yttrium sulfofluoride(221) surface (space group No. 198) | r2SCAN+rVV10 | E_surf: 0.93 J/m^2
Cu2BeSiTeSe3 (space group No. 7) | HSE | calculated Eg: 2.36 eV
MnPdTeO6 (space group P312), (11-20) surface, on: cation | r2SCAN+U (remark: with the H2O split) | Ead of H2O on a metal(loid) cation: -1.93 eV | H2O adsorption energy minus NH3 adsorption energy on a metal/metalloid cation: -0.28 eV
LaMgGe (space group No. 63) | r²SCAN | crystallographic density Dx: 4.53 g/cc | decomposition energy (negative if stable): 301 meV/atom | energy of cohesion: 3.59 eV atom⁻¹ | density of states at the Fermi energy: 0.53 per eV per atom
RbLiO (space group No. 129) | optB86b-vdW | net magnetization: 0.00 μ_B/atom
ilmenite NaBiO3 (space group R-3) | r²SCAN | surface V_O formation energy: 1.66 eV
FeCoAl2 (space group No. 225), non-spin-polarized | r²SCAN | crystallographic density Dx: 6.17 g/cc | energy of cohesion: 4.47 eV atom⁻¹ | density of states at the Fermi energy: 0.536 per eV per atom
Cd4SeS3 (space group I4/mmm), Cl on S's site | the study of a defect (r2SCAN, against HSE06's band edges) | mid-gap defect formation energy in the most favourable chemical-potential limit: -1.06 eV